Simulation summary

Q: What does PBEsol ΔSCF on r²SCAN+rVV10 geometries give for a surface Mo atom (bonded to H, 2 O and 10 Mo; 1.1 Å below the adsorbate-free surface's top heavy atom) beside reacted SiH3(NMe2) (split into C2H8NSi (on Mo and O) and H (on Mo)) on p(2×1)-O/Mo(110) (0.5 ML, threefold hollow) (coverage = 0.89/nm2) (remark: its lab check passed, but had no case like this; other products may be lower)?
A: The core-level Mo 3d5/2 binding energy (from the Fermi level, calibrated to one measured line) is 228.27 eV and the core-level Mo 3d5/2 binding-energy shift (relative to the substrate's own line) is 0.37 eV.